DFT results

transition-state theory on rev-vdW-DF2//r2SCAN+rVV10 run on amorphous HfO₂ film surface with an areal OH density of 6.7/nm², reaction O-H* + Hf(NMe2)4 → O-Hf(NMe2)3* + HNMe2 (Hf(NMe2)4 = tetrakis(dimethylamido)hafnium) at a full inhibitor layer of dichlorodimethylsilane (bound by SiMe2Cl2 + H* → SiC2H6Cl* + HCl; 3.3 per nm²), 1.19 nm² cell, gas at 10 Pa (remark: not checked against measurements; one patch of a glass that a learned potential made; with estimated vibrations) finished: decadic logarithm of the rate coefficient in s⁻¹ for reaction out of the adsorbed state at 250 °C = -11.5
transition-state theory on optB88-vdW//r2SCAN+rVV10 run on Ru (0001), bare, reaction Ru(tmm)(CO)3 → C7H5O3Ru* + H* (by C-H scission; Ru(tmm)(CO)3 = tricarbonyl(trimethylenemethane)ruthenium) at a full inhibitor layer of benzoic acid (bound by PhCOOH → C7H5O2* + ½ H2; 1.9 per nm²), 1.57 nm² cell, gas at 10 Pa (remark: not checked against measurements; the inhibitors move aside, over an unknown barrier; with estimated vibrations) finished: decadic logarithm of the rate coefficient in s⁻¹ for reaction out of the adsorbed state at 250 °C = -6.2
transition-state theory on rev-vdW-DF2//r2SCAN+rVV10 run on W (110), bare, reaction Hf(NMe2)4 → Hf(NMe2)3* + NMe2* (Hf(NMe2)4 = tetrakis(dimethylamido)hafnium) at a full inhibitor layer of 1-octanethiol (bound by OctSH → C8H17S* + ½ H2; 6.1 per nm²), less one molecule per cell,, 1.48 nm² cell, gas at 10 Pa (remark: not checked against measurements; from a constrained structure, not a true saddle; the inhibitors move aside, over an unknown barrier; with estimated vibrations) finished: decadic logarithm of the rate coefficient in s⁻¹ for reaction out of the adsorbed state at 250 °C = -62.1
transition-state theory on rev-vdW-DF2//r2SCAN+rVV10 run on Cu (111), bare, reaction SiH3(NSi2H6) → SiH3* + NSi2H6* at a full inhibitor layer of butanethiol (bound by BuSH → C4H9S* + ½ H2; 6.1 per nm²), 1.48 nm² cell, gas at 10 Pa (remark: not checked against measurements; an inhibitor lifts off the surface, over an unknown barrier; from a constrained structure, not a true saddle; includes a rearrangement of the surface; the inhibitors move aside, over an unknown barrier; with estimated vibrations) finished: decadic logarithm of the rate coefficient in s⁻¹ for reaction out of the adsorbed state at 250 °C = -24.1
transition-state theory on optB88-vdW//r2SCAN+rVV10 run on amorphous SiO₂ film surface with an areal OH density of 4.1/nm², reaction O-[C3H9Si]* + Ta(NtBu)(NMe2)3 → O-Ta(NtBu)(NMe2)2* + [C3H9Si]NMe2 (Ta(NtBu)(NMe2)3 = (tert-butylimido)tris(dimethylamido)tantalum) at a full inhibitor layer of (dimethylamino)trimethylsilane (bound by SiMe3(NMe2) + H* → SiC3H9* + C2H7N; 2.8 per nm²), 1.45 nm² cell, gas at 10 Pa (remark: not checked against measurements; from a constrained structure, not a true saddle; one patch of a glass that a learned potential made; the slab has a lower form; with estimated vibrations) finished: decadic logarithm of the rate coefficient in s⁻¹ for reaction out of the adsorbed state at 250 °C = -13.4
transition-state theory on HSE06-D3(BJ)//r2SCAN+rVV10 run on a-MoO₃ with 4.1 OH/nm² (Mo native oxide model), reaction Ru(tmm)(CO)3 → Ru(tmm)(CO)2* + CO (Ru(tmm)(CO)3 = tricarbonyl(trimethylenemethane)ruthenium) at a full inhibitor layer of butanethiol (bound by BuSH + OH* → C4H9S* + H2O; 4.1 per nm²), less one molecule per cell,, 1.46 nm² cell, gas at 10 Pa (remark: not checked against measurements; from a constrained structure, not a true saddle; one patch of a glass that a learned potential made; with estimated vibrations) finished: decadic logarithm of the rate coefficient in s⁻¹ for reaction out of the adsorbed state at 250 °C = -7.6
transition-state theory on rev-vdW-DF2//r2SCAN+rVV10 run on (2×1)-reconstructed Si(100) with each dimer capped by one NH₂ and one H (NH₂ groups all on the same side of the row), reaction [C4H9S]* + MoCl5 → Cl* + [C4H9S]MoCl4 at a full inhibitor layer of butanethiol (bound by BuSH + NH2* → C4H9S* + NH3; 3.4 per nm²), 1.18 nm² cell, gas at 10 Pa (remark: not checked against measurements; with estimated vibrations) finished: decadic logarithm of the rate coefficient in s⁻¹ for reaction out of the adsorbed state at 400 °C = 3.0
transition-state theory on HSE06-D3(BJ)//r2SCAN+rVV10 run on Al₂O₃ (amorphous, bare surface), reaction HfCl4 → HfCl3* + Cl* at a full inhibitor layer of aniline (bound by aniline → C6H6N* + H*; 2.7 per nm²), 1.11 nm² cell, gas at 10 Pa (remark: not checked against measurements; one patch of a glass that a learned potential made; with estimated vibrations) finished: decadic logarithm of the rate coefficient in s⁻¹ for reaction out of the adsorbed state at 250 °C = -5.0
transition-state theory on rev-vdW-DF2//r2SCAN+rVV10 run on clean TiN (100) facet, reaction Ru(tmm)(CO)3 → Ru(tmm)(CO)2* + CO* (Ru(tmm)(CO)3 = tricarbonyl(trimethylenemethane)ruthenium) at a full inhibitor layer of octylphosphonic acid (bound by OctPO3H2 → PC8H18O3* + ½ H2; 5.0 per nm²), 1.78 nm² cell, gas at 10 Pa (remark: not checked against measurements; from a constrained structure, not a true saddle; with estimated vibrations) finished: decadic logarithm of the rate coefficient in s⁻¹ for reaction out of the adsorbed state at 250 °C = -42.9
transition-state theory on HSE06-D3(BJ)//r2SCAN+rVV10 run on wurtzite-type CoO(0001) surface with a bridging OH coverage of 5.7 nm⁻² (model of the native oxide of Co), reaction O-[C6H11]* + MoO2Cl2 → O-MoOCl2(O[C6H11])* at a full inhibitor layer of 3-hexyne (bound by hexyne + H* → C6H11*; 2.8 per nm²), less one molecule per cell,, 1.40 nm² cell, gas at 10 Pa (remark: not checked against measurements; an unconfirmed saddle; its electronic state is in doubt; with estimated vibrations) finished: decadic logarithm of the rate coefficient in s⁻¹ for reaction out of the adsorbed state at 400 °C = -5.9
transition-state theory on optB88-vdW//r2SCAN+rVV10 run on clean (111) face of CoSi₂ exposing a Si-Co-Si triple layer, reaction Hf(NMe2)4 → Hf(NMe2)3* + NMe2* (Hf(NMe2)4 = tetrakis(dimethylamido)hafnium) at a full inhibitor layer of aniline (bound by aniline → C6H6N* + H*; 3.6 per nm²), less one molecule per cell,, 1.10 nm² cell, gas at 10 Pa (remark: not checked against measurements; from a constrained structure, not a true saddle; with estimated vibrations) finished: decadic logarithm of the rate coefficient in s⁻¹ for reaction out of the adsorbed state at 250 °C = -20.3
transition-state theory on optB88-vdW//r2SCAN+rVV10 run on Ge(100)-(2×1):H with one H per dimer atom, reaction MoO2Cl2 → MoO2Cl2* (in which the surface's Ge-Ge bond parts), 1.28 nm² cell, gas at 10 Pa (remark: r2SCAN+rVV10 missed its lab check on sticking probabilities; its electronic state is in doubt; with estimated vibrations) finished: decadic logarithm of the rate coefficient in s⁻¹ for reaction out of the adsorbed state at 250 °C = 0.2
transition-state theory on rev-vdW-DF2//r2SCAN+rVV10 run on Si₀.₅Ge₀.₅(100) carrying OH on the Si and H on the Ge of each dimer, alternately on either side of the row, reaction O-H* + RuO4 → O-RuO3(OH)*, 1.22 nm² cell, gas at 10 Pa (remark: this method missed its lab check on sticking probabilities; a lower path may exist; a lower, reacted state exists; an electron probably moves on adsorption; one random arrangement of the alloy; with estimated vibrations) finished: decadic logarithm of the rate coefficient in s⁻¹ for reaction out of the adsorbed state at 250 °C = 8.6
transition-state theory on HSE06-D3(BJ)//r2SCAN+rVV10 run on β-Si3N4(0001) with 6.0 OH and 6.0 NH per nm², carrying the product of O-H* + MoCp2H2 → O-MoH(C5H5)2* + H2, reaction MoH(C5H5)2* + H2 → MoH2(C5H5)* + CpH, 1.50 nm² cell, gas at 10 Pa (remark: not checked against measurements; the slab has a lower form; with estimated vibrations) finished: decadic logarithm of the rate coefficient in s⁻¹ for reaction out of the adsorbed state at 250 °C = -10.4
transition-state theory on rev-vdW-DF2//r2SCAN+rVV10 run on bare cubic TaN(100), distorted, reaction Mo(cht)(CO)3 → MoC10H8O3* (in which its C bonds to the surface's N; Mo(cht)(CO)3 = tricarbonyl(cycloheptatriene)molybdenum), 1.54 nm² cell, gas at 10 Pa (remark: this method missed its lab check on sticking probabilities; a structure isn't fully relaxed; its electronic state is in doubt; the adsorbed molecule has a nearly broken bond; the ideal slab's distortion is peculiar to this cell; with estimated vibrations) finished: decadic logarithm of the rate coefficient in s⁻¹ for reaction out of the adsorbed state at 250 °C = -1.6